First-principles data

At the dielectric-dependent range-separated hybrid r2SCAN level, S_Sn in free-standing monolayer 1T-SnS2 (remark: a further charge may be stable) shows an equilibrium charge state at midgap of 0.00 e, a most positive thermodynamically stable charge of 2 e and a q_min (stable charge states) of -2 e.